ordered WS₁.₅Se₀.₅, free-standing 2D crystal by PBEsol => formation energy -0.8 eV per atom
monoclinic TaBiBa₂O₆ by PBEsol (remark: doubtful: it includes the strain energy of another functional's geometry) => formation energy -2.6 eV per atom
SnTe2 in Fd-3m by LDA => formation energy -0.1 eV per atom
Hf3VO8 in Amm2 by PBE => formation energy -3.1 eV per atom
Ga3PAs2 in I-4m2 by PBE+D3(BJ) => formation energy -0.3 eV per atom
RbK₃SeTe₄ in Imm2 by SCAN (remark: doubtful: it includes the strain energy of another functional's geometry) => formation energy -0.7 eV per atom
Ag₂SiF₆ (silver fluosilicate) in Fm3̄m by PBE (remark: doubtful: it includes the strain energy of another functional's geometry) => formation energy -2.2 eV per atom
As₂S₃ (arsenious sulfide), free-standing 2D crystal by r²SCAN (remark: doubtful: it includes the strain energy of another functional's geometry) => formation energy -0.1 eV per atom
CoBa₂HgO₄ in P4/mmm by PBEsol => formation energy -1.7 eV per atom
Zr₂HfPb₃O₉ in Cmmm by r²SCAN => formation energy -2.8 eV per atom
V3WO8 in P2/m by PBEsol => formation energy -2.4 eV per atom
Ir3Ag in Cmmm by MACE-MPA-0 (machine-learned potential) => formation energy 0.4 eV per atom
AlCuRe₂ in Pmmm by PBE (remark: doubtful: it includes the strain energy of another functional's geometry) => formation energy 0.2 eV per atom
cubic zinc thioindate by MACE-MPA-0 (machine-learned potential) => formation energy -0.6 eV per atom
SbB₅P₆ in Cm by PBE => formation energy -0.1 eV per atom
Ca₆CN₂Te in P4/mmm by PBEsol => formation energy -0.6 eV per atom
LiLaCdP2 in Pmmm by PBEsol => formation energy -0.8 eV per atom
AlBNP in Amm2 by r²SCAN (remark: doubtful: it includes the strain energy of another functional's geometry) => formation energy -0.2 eV per atom
SnOS in P2₁3 by MACE-MPA-0 (machine-learned potential) => formation energy -0.9 eV per atom
Sn₄ZnMgO₁₀ in Amm2 by SevenNet-0 (machine-learned potential) => formation energy -1.7 eV per atom
Ga₄ScBN₆ in P3m1 by MACE-MPA-0 (machine-learned potential) => formation energy -0.6 eV per atom
Ag₃Li in P6₃/mmc by revPBE => formation energy -0.1 eV per atom
stannite-type SnHgCu₂S₄ by PBE+D3 (remark: doubtful: it includes the strain energy of another functional's geometry) => formation energy -0.3 eV per atom
SnSi₆Ge₇ in R3 by SCAN (remark: doubtful: it includes the strain energy of another functional's geometry) => formation energy 0.0 eV per atom
CdMoCs₂F₆ in Fm3̄m by PBE => formation energy -2.3 eV per atom
Co₃FeTm₂Ge₄ in P4̄m2 by PBE => formation energy -0.6 eV per atom
CaGa in Cmcm by PBE => formation energy -0.5 eV per atom
TaHfBa₂O₆ in P4/mmm by PBE => formation energy -3.1 eV per atom
W3ReSe8 in Pmm2 by rev-vdW-DF2 => formation energy -0.4 eV per atom
ZrTiN2 in P4/mmm by LDA => formation energy -2.3 eV per atom
Zn3In2 in R-3m by PET-OMat-S (machine-learned potential) => formation energy 0.1 eV per atom
Os₂P₂NCl in Pc by PW91 (remark: doubtful: it includes the strain energy of another functional's geometry) => formation energy 0.1 eV per atom